* CaIr4Si2 in P42/mnm, no. 136: DFT (PBEsol) (remark: without LO-TO splitting) highest Γ-point phonon frequency 398 cm-1
* KMg2Cd2As3 in R-3m, no. 166: DFT (PBEsol) (remark: without LO-TO splitting) highest Γ-point phonon frequency 331 cm-1
* Zr4AlAs in P4/mcc, no. 124: PET-OMAD-S (machine-learned potential) (remark: without LO-TO splitting) highest Γ-point phonon frequency 344 cm-1
* Rh3Al4 in R-3m, no. 166: DFT (PBEsol) (remark: without LO-TO splitting) highest Γ-point phonon frequency 351 cm-1
* RbLiCdS2 in C2/m, no. 12: DFT (PBEsol) (remark: without LO-TO splitting) highest Γ-point phonon frequency 391 cm-1
* Y2Pt6Si in C2/m, no. 12: DFT (PBEsol) (remark: without LO-TO splitting) highest Γ-point phonon frequency 442 cm-1
* Ti5MoRu4 in P4/mmm, no. 123: MACE-MPA-0 (machine-learned potential) (remark: without LO-TO splitting) highest Γ-point phonon frequency 338 cm-1
* CuSiAsS in R3m, no. 160: PET-OMAD-S (machine-learned potential) (remark: without LO-TO splitting) highest Γ-point phonon frequency 546 cm-1
* CaLa2Ir in R-3m, no. 166: r2SCAN meta-GGA (remark: without LO-TO splitting) highest Γ-point phonon frequency 134 cm-1
* Ga5N2PAs2 in R3m, no. 160: r2SCAN meta-GGA (remark: without LO-TO splitting) highest Γ-point phonon frequency 624 cm-1
* WPd8 in I4/mmm, no. 139: SevenNet-0 (machine-learned potential) (remark: without LO-TO splitting) highest Γ-point phonon frequency 195 cm-1
* BaPtPdAl2 in Cmme, no. 67: MACE-MPA-0 (machine-learned potential) (remark: without LO-TO splitting) highest Γ-point phonon frequency 258 cm-1
* LaIrSb in P-62m: MACE-MPA-0 (machine-learned potential) (remark: without LO-TO splitting) highest Γ-point phonon frequency 159 cm-1
* Ta4Mo5 in I4/mmm, no. 139: PET-MAD-S 1.6 (machine-learned potential) (remark: without LO-TO splitting) highest Γ-point phonon frequency 224 cm-1
* Tl2HgBr4 in C2/m, no. 12: AM05 (remark: doubtful: it relaxed to a cell whose proportions differ from the given one's by over 8%; without LO-TO splitting) highest Γ-point phonon frequency 161 cm-1
* La2PtN2 in I4/mmm, no. 139: MACE-MPA-0 (machine-learned potential) (remark: without LO-TO splitting) highest Γ-point phonon frequency 383 cm-1